monoclinic Zr4HfAlN6 [C2/m], (001) in-plane biaxial strain of +1% by HSE => mean atomic volume 12.9 Å^3/atom
cubic K2SnI6 [Fm-3m] by DFT-LDA (remark: doubtful: it includes the strain energy of another functional's geometry) => formation energy per atom -1.14 eV atom⁻¹
rhombohedral Ag2Zn3Al3 [R32] by GGA-PBEsol => calculated bandgap 0.00 eV
HfTaZr [Imma] by vdW-DF3-opt2 (remark: doubtful: it includes the strain energy of another functional's geometry) => relative total energy (P3m1 phase taken as zero) 143.3 meV atom⁻¹
triclinic HfNb3In2 [P1], (001) in-plane biaxial strain of -3% by r²SCAN => lattice constant a 5.717 angstrom, lattice parameter b 5.721 angstrom, unit cell dimension c 7.424 angstrom, density 9.994 g/cm3, ⟨dNN⟩ 2.857 angstrom, minimum first-shell distance around Hf 2.851 angstrom
orthorhombic Y2MoO6 [Ccce] by HSE => calculated bandgap 3.60 eV
monoclinic Rb2BaZn2S4 [C2/m] by GGA-PBEsol => average electron effective mass 0.30 m_0
orthorhombic NaB6C [Amm2], (001) in-plane biaxial strain of +3% by r²SCAN => mean atomic volume 8.5 Å^3/atom
tetragonal Lu2SbO2 [I4/mmm] by r²SCAN => mean atomic volume 18.4 Å^3/atom
tetragonal NbRh2Co [P4/mmm] by HSE => density of states within about 0.2 eV of the Fermi energy 0.370 states/eV per atom, average Fermi velocity 5.857 10⁵ m/s
rhombohedral RbK2Cu3Bi2 [R-3m] by r²SCAN => calculated bandgap 1.31 eV
PdFe4Co4Ni [P4mm] by SevenNet-l3i5 (machine-learned potential) (remark: without LO-TO splitting) => top zone-centre optical mode 329 cm⁻¹
monoclinic Ag3P11 [Cm] by r²SCAN => harmonic average of the effective mass of holes over crystal directions 0.353 m_0
cubic Cr6InSi [Pm-3] by PET-OMat-S (machine-learned potential) => Hill shear modulus 90.02 GPa, polycrystalline Young's modulus (Hill) 231.8 GPa, C11 312.0 GPa, C12 117.1 GPa, C44 85.38 GPa, Voigt-Reuss-Hill Poisson ratio ν_VRH 0.288
tetragonal WPd8 [I4/mmm] by MACE-MPA-0 (machine-learned potential) => C44 94.48 GPa, Voigt-Reuss-Hill Poisson ratio ν_VRH 0.332, isotropic aggregate VP 4.676 km/s, polycrystalline shear wave velocity 2.344 km/s, elastic-constant Debye temperature TD 314.8 K
Ta3W3Cr2 [Immm] by r²SCAN => density of states within about 0.2 eV of the Fermi energy 0.535 states/eV per atom
tetragonal Ca2HfGeO6 [I4/m] by HSE => density 6.146 g/cm3, ⟨dNN⟩ 2.015 angstrom, lattice constant a 5.431 angstrom, unit cell dimension c 7.826 angstrom, mean distance d_avg of the 6 nearest atoms from the Hf site 2.043 angstrom
tetragonal Mg4HgSe5 [I4/mmm] by GGA-PBEsol => mean atomic volume 21.0 Å^3/atom
tetragonal Ba2GdSbO6 [P4/mmm], ordering with P4/mmm symmetry, 67% of pairs unlike by GGA-PBEsol => total magnetic moment per atom 0.70 Bohr magnetons per atom
trigonal La3Ga5SnO14 [P321], -3% biaxial (0001) strain at constant perpendicular cell length by PET-OMAD-S (machine-learned potential) => total energy per atom referenced to zero strain 21.00 meV atom⁻¹, half-trace of the in-plane stress tensor (compression negative) -8.744 GPa
cubic LiAu4Sn [F-43m] by r²SCAN => density of states within about 0.2 eV of the Fermi energy 0.546 states/eV per atom
tetragonal Rb3NbO4 [I-42m], (100) in-plane biaxial strain of +4.5% by r²SCAN => average electron effective mass 0.60 m_0
CrNi3 [Pmmn] by PET-OMat-S (machine-learned potential) => compression modulus 181 GPa
tetragonal HfZrTi2Cu4Si8 [I4mm], +3% shear deformation between [110] and [001] by r²SCAN => ⟨dNN⟩ 2.488 angstrom, minimum first-shell distance around Ti 2.626 angstrom, maximum distance from Ti to its first-shell neighbors 2.925 angstrom